hydroxylated monoclinic HfO2 (001) slab, 7.6 bridging OH per nm², 0.9 OH per nm² replaced by Br, 1.05 nm² supercell / HSE06//r2SCAN+rVV10 / shift of the vacuum level from the unmodified surface (against the potential deep in the slab): 0.24 eV
Si(111) slab with H surface coverage of 3.9 atoms per square nanometre, built from the bare (2×2) surface with adatoms and rest atoms, 1.53 nm² supercell / RPBE//r2SCAN+rVV10 (remark: r2SCAN+rVV10 missed its lab check on level shifts) / shift of the vacuum level from the unmodified surface (against the potential deep in the slab): -0.34 eV